GGA-PBE run on LiNbO3-type lithium metatantalate finished: lattice parameter a = 5.192 Å, unit cell dimension c = 13.92 Å, ρ = 7.232 g/cm3, average nearest-neighbor distance ⟨d_NN⟩ = 1.952 Å, mean Ta–neighbor distance (6 nearest neighbors) = 2.007 Å [expt.: a = 5.154, c = 13.784 Å (298 K, melt Ta/Li ratio 1.000), density = 7.454 g/cm³ (R3c)]
GGA-PBEsol run on anhydrite (anhydrous calcium sulfate) in Cmcm, (001) face, 7.0 Å film finished: E_vac − E_CBM = 1.7 eV
optB88-vdW run on RuSi₂ in Fm3̄m (remark: doubtful) finished: density of states within about 0.4 eV of the Fermi energy = 0.669 states/eV per atom
mBJ run on CaMgGe₄O₁₀ in P1 finished: effective mass of electrons = 0.44 m_e
PBEsol+D3(BJ) run on GeSSe in P3m1 (remark: doubtful: it includes the strain energy of another functional's geometry) finished: heat of formation = -0.3 eV per atom
PBE+D3(BJ) run on RbKSe₃ in Cm (remark: doubtful: it includes the strain energy of another functional's geometry) finished: heat of formation = -0.8 eV per atom
GGA-PBE run on W₆Cr₇ in R3̄m, (101̄1) face, 12.4 Å film (remark: doubtful) finished: γ_surf = 3.4 J/m²
r²SCAN run on ordered Ge₀.₁Si₀.₉ in Cm, neutral Si monovacancy (V_Si) (site 9 of 9), 30-atom cell, Si-rich finished: ΔE_f = 3.9 eV
LDA (VWN) run on Ti₃Co₃Si₂Ge in P6̄ finished: magnetic moment = 0.0 μ_B/atom
GGA-PBE run on Ga₆Se₅S, sheet (remark: doubtful) finished: E_vac − E_VBM = 5.9 eV
HSE06@PBE run on zinc-blende GaAs in F-43m, (110) surface, 10.2 Å film finished: E_vac − E_CBM = 3.9 eV [expt.: electron affinity = 4.07 eV (single crystal, (110) face, photoelectric threshold minus gap)]
EAM (force field) run on TaW₂ in Fmmm, (001) face, 6.8 Å film finished: γ_surf = 2.5 J/m²